formula  space group  case  functional  remark  calculated energy gap [eV]  experiment
Zr₂Hf₂S₃O₃  Cm, No. 8  -  MS-PBEl  -  0.00  -
InCuPtMg(110) surface  F4̄3m, No. 216  9.0 Å film  hybrid DFT (HSE06)  -  0.00  -
triiron aluminide  Immm, No. 71  -  DFT (LDA)  -  0.00  Fe3Al (Fm-3m): band gap 0 eV (metallic, no gap)
CuAgLa₂  Pmn2₁, No. 31  -  HSE12  -  0.00  -
PdPtTe₃Se  P3m1, No. 156  2D slab, 1 layer  MS-B86bl  -  0.00  -
Al₅Ni₂Zr(100) surface  I4/mmm, No. 139  4.0 Å film  DFT-PBEsol  -  0.00  -
GaZn₂PN₄(100) surface  I4̄, No. 82  6.7 Å film  HSEsol  doubtful: the cell's symmetry or starting geometry may have kept it from a lower structure  1.20  -
CoRhMnSi(110) surface  F4̄3m, No. 216  6.1 Å film  hybrid DFT (HSE06)  -  0.00  -
InNbHfC(112̄0) surface  P3̄m1, No. 164  4.8 Å film  hybrid DFT (HSE06)  -  0.00  -
RhMo₅Nb₆(001) surface  Immm, No. 71  13.5 Å film  HSE12  -  0.00  -
Y3AuZn2  P4/mmm  -  DFT (r2SCAN)  -  0.00  -
Pt₂CrV  P4/mmm, No. 123  -  DFT (r2SCAN)  doubtful  0.00  -
IrRh2In4  R-3m  -  hybrid DFT (HSE06)  -  0.00  -
Ti3Si5Ge  C2  -  DFT-PBEsol  -  0.00  -
B19 WIr  Pmma  -  LDA (VWN)  -  0.00  -
CdCaPH(112̄0) surface  P6₃mc, No. 186  4.2 Å film  HISS  -  3.03  -